{"compound": "intermetallic Ba2Pt", "space_group": "P-3m1, #164", "method": "r²SCAN+rVV10", "layer thickness between outermost nuclei [Å]": 3.28, "layer strain when freed [%]": 0.5, "layer spacing in the crystal [Å]": 7.51, "shortest contact between layers [Å]": 4.91}